First-principles data

r2SCAN meta-GGA predicts that the Σ61 (11 1 0)[001] symmetric tilt grain boundary in bcc Ta has a shortest Ta-Ta distance of 2.64 Å.